{"formula": "SiB₂CS₂", "sg": "R3m", "xc": "r2SCAN+rVV10", "cell volume per atom [Å^3/atom]": 12.7}
{"formula": "La₂Sr₃As₄", "sg": "R3̄m", "xc": "r²SCAN", "cell volume per atom [Å^3/atom]": 32.2}
{"formula": "CuVSi₂", "sg": "P6₃/mmc", "xc": "r²SCAN", "cell volume per atom [Å^3/atom]": 12.7}
{"formula": "ZnHfN", "sg": "P1", "xc": "r²SCAN", "cell volume per atom [Å^3/atom]": 13.0}